1. Li2CuBr2Cl in No. 36: r²SCAN+rVV10 E_form -1.37 eV atom⁻¹